First-principles data

We ran binary-encounter-Bethe (BEB) theory on G0W0 levels//ωB97X-D3(BJ) on gaseous SbCl3(NH3) (name: amminetrichloroantimony) (remark: this method missed its lab check) and found that its peak total electron-impact ionization cross section is 18.6 Å².
We ran DFT-HSE06 on cation–anion codoped Pca2₁ HfO2 (Y on 3.12% of cation sites, F on 1.56% of anion sites) (stress-free, Hf31YO63F SQS supercell, one configuration) (remark: not checked against measurements) and found that its computed band gap (counting any defect levels) is 6.11 eV.
We ran G0W0@ωB97X-D3(BJ)//ωB97X-D3(BJ) on gaseous InMe(O2CH) (name: (formato)(methyl)indium) (remark: not checked against measurements) and found that its binding energy of occupied level 1 (counted from the highest, with levels of like energy grouped) is 8.0 eV, its binding energy of occupied level 2 (counted from the highest, with levels of like energy grouped) is 10.2 eV, its binding energy of occupied level 3 (counted from the highest, with levels of like energy grouped) is 10.9 eV, its binding energy of occupied level 4 (counted from the highest, with levels of like energy grouped) is 11.3 eV, its binding energy of occupied level 5 (counted from the highest, with levels of like energy grouped) is 13.0 eV and its binding energy of occupied level 6 (counted from the highest, with levels of like energy grouped) is 13.5 eV.
When MoOCl4* + SiI3* → MoOCl3* + SiClI3* on Si-terminated h-MoSi2(10-11) is calculated with optB88-vdW//rev-vdW-DF2 (remark: the same calculation in rev-vdW-DF2 missed its lab check; the surface itself rearranges; an adsorbate has partly split; the path may rise further; only an estimate, as no saddle converged; further bonds break past the saddle), the activation barrier from the separately adsorbed reactants is 1.67 eV.
We ran HSE06-D3(BJ)//r2SCAN+rVV10 on the etch step (*Ge)GeBr3 + HCl(g) → *GeH + GeBr3Cl(g) (HCl breaking the last Ge-Ge back bond; once the site has reacted with 2 Br2) on dimerized Ge(100)-(2×1) with one terminal Ge-Br bond per dimer atom (periodic slab with a lateral area of 1.28 nm²) (remark: includes the strain of a crowded layer; its k-points omit Γ, so the gap may be too wide; may include the relief of strain in an etched pit; other bonds change too) and found that its computed gap of the thin slab with its surface states (after the step, with any gaseous product gone) is 1.77 eV, its highest occupied level of the slab (after the step, with any gaseous product gone, relative to vacuum) is -6.36 eV and its lowest unoccupied level of the slab (after the step, with any gaseous product gone, relative to vacuum) is -4.59 eV.
We ran DFT-PBEsol on the Ir_5 cluster on fluorinated α-Al2O3(0001) (15.3 bridging F/nm²) (lowest-energy isomer identified, without surface reaction) (remark: the same calculation in r2SCAN+rVV10 missed its lab check) and found that its binding energy per atom against isolated adatoms (positive if bound) is 4.36 eV, its energy per atom relative to the bulk metal is 3.96 eV, its binding energy per atom against free atoms (positive if bound) is 4.41 eV and its energy to split into adsorbed clusters of 3 and 2 atoms is 6.18 eV.
We ran PBEsol ΔSCF on r2SCAN+rVV10 geometries on an N atom (in C6H18N3Ta; bonded to 2 C and Ta; one of 3 alike) of the adsorbed product of the step O-Ta(NMe2)4* + H → O-Ta(NMe2)3* + HNMe2 (earlier: Ta(NMe2)5 binds at O-H and loses NMe2 as HNMe2) on α-cristobalite SiO2(101) with 4.9 Q³ silanols/nm² (adsorption density 0.61 nm⁻²) (remark: its lab check passed, but had no case like this; the product may have lower forms) and found that its core-level N 1s binding energy (from the vacuum level of the adsorbate-free surface, calibrated to one measured line) is 403.93 eV.
When a defect pair of titanium substituting for hafnium and zirconium substituting for hafnium (TiHf–ZrHf) in orthorhombic hafnium oxide (space group Pca21, No. 29) (charge -1, spin 1/2, about C1 symmetry, nucleus: Zr with 7 O at 2.04 to 2.30 Å, part of the defect, 3.73 Å from the atom with the most spin) is calculated with PBEsol on HSE06 geometries (remark: not checked against measurements; the electron may be partly the host's own), the quadrupole coupling eQVzz/h of ⁹¹Zr is -21.3 MHz.
When a C atom (bonded to 3 H and C) of intact adsorbed EtOH on bare Cu2O(111) (coverage 0.81 per nm²) is calculated with r2SCAN ΔSCF on r2SCAN+rVV10 geometries (remark: not checked against measurements; another termination may be more stable; the surface is metastable, as it has a lower form; includes a rearrangement of the slab), the core-level C 1s binding-energy shift (relative to C bonded to 3 H and C in gaseous EtOH) is -0.38 eV, the initial-state part of the C 1s shift (relative to C bonded to 3 H and C in gaseous EtOH) is 1.28 eV and the final-state (screening) part of the C 1s shift (relative to C bonded to 3 H and C in gaseous EtOH) is -1.66 eV.
When a defect pair of beryllium substituting for aluminum and titanium substituting for aluminum (BeAl–TiAl) in aluminum nitride (charge state 0) is calculated with DFT-r2SCAN (remark: such values missed their lab check), the initial-state N 1s binding-energy shift from the perfect crystal (one atom 1.2 Å from the defect's centre) is 0.23 eV, the initial-state N 1s binding-energy shift from the perfect crystal (one atom 1.9 Å from the defect's centre) is -0.18 eV, the initial-state N 1s binding-energy shift from the perfect crystal (mean over 2 atoms 2.5 Å from the defect's centre) is 0.49 eV, the initial-state N 1s binding-energy shift from the perfect crystal (mean over 2 atoms 2.9 Å from the defect's centre) is -0.44 eV, the initial-state N 1s binding-energy shift from the perfect crystal (one atom 3.3 Å from the defect's centre) is 0.61 eV and the initial-state N 1s binding-energy shift from the perfect crystal (one atom 4.3 Å from the defect's centre) is -0.21 eV.
When reacted SiHMe3 (split into C3H9Si (on O) and H (on Zn)) on hydroxylated (0001) surface of wurtzite ZnO with 5.6 bridging OH groups per nm² (adsorption density 0.92 nm⁻²) is calculated with r2SCAN on r2SCAN+rVV10 geometries (remark: the slab has an unscreened polarization field; other products may be lower), the shift of the vacuum level by the adsorbate (relative to the adsorbate-free surface) is 1.43 eV.
When a Ga atom (bonded to 4 O; 2.62 Å from the defect) (the lower in coupling of 2 such) at interstitial H (charge -1; as H on metal; nearest metals Zn at 1.7 Å, Ga at 1.7 Å, Ga at 2.6 Å, Ga at 2.6 Å and Ga at 3.3 Å) in gallium zinc oxide (amorphous, 5 Ga per 1 Zn) is calculated with HSE06 on r2SCAN geometries (remark: such values missed their lab check; a learned potential made the glass; usually not the lowest form at this charge), the quadrupole coupling C_Q of ⁷¹Ga is -20.4 MHz.
When an O atom (bonded to 3 In at 2.04 to 2.10 Å) in amorphous 3:2:1 indium-gallium-zinc oxide (non-defective cell, melt-quench realization 3) is calculated with DFT-r2SCAN (remark: such values missed their lab check; a learned potential made the glass), the quadrupole coupling C_Q of ¹⁷O is 5.51 MHz and the field-gradient asymmetry η is 0.55.
When the reaction Si-H + CH3OH → Si-OCH3 + H2 of one molecule with one Si-H bond in hydrogenated a-Si containing 10 atomic percent hydrogen (represented by H12Si108) (at one 1.49 Å bond picked as typical, with the attacked Si bonded to 1 H and 3 Si, and the leaving H to 1 Si, before the molecule comes) is calculated with r2SCAN+rVV10 (remark: a learned potential made the glass), the Bader charge of the attacked Si is 0.66 e and the Bader charge of the leaving H is -0.63 e.
When *Si2H6 + *I → *SiH3SiH2 + *HI over Si-terminated HfSi(210) (cell axes b < c < a) is calculated with r2SCAN+rVV10//rev-vdW-DF2 (remark: the same calculation in rev-vdW-DF2 missed its lab check; an adsorbate has partly split; the barrier may be too low, as DFT didn't follow the whole path; the barrier may be far too high, as the path may not begin at the reactant's lowest pose), the activation barrier from the separately adsorbed reactants is 1.95 eV.
When magnesium substituting for titanium (MgTi) in rhombohedral barium titanate is calculated with DD-RSH-CAM (remark: a further charge may be stable), the highest stable charge is 1 e and the lowest stable charge is -2 e.